First-principles data

ωB97M-V//ωB97X-D3(BJ) gives the gas-phase ligand exchange Rh(acac)(cod) + Si2H6 → RhH(cod) + CH3C(O)CHC(CH3)OSiH2SiH3 (acac: acetylacetonate, cod: 1,5-cyclooctadiene) a transmission coefficient κ (Eckart tunneling, highest TS, 100 °C) of 1, a transmission coefficient κ (Eckart tunneling, highest TS, 200 °C) of 1, a transmission coefficient κ (Eckart tunneling, highest TS, 300 °C) of 1 and a transmission coefficient κ (Eckart tunneling, highest TS, 400 °C) of 1.
scalar-relativistic Hartree-Fock gives an isolated pair of neutral Zr and Tl atoms (lowest electronic state found, relative to the separate atoms) (remark: not checked against measurements) an E_int at R = 0.8 Å of 730.5 eV, an E_int at R = 0.9 Å of 448.2 eV and an E_int at R = 1 Å of 283.1 eV.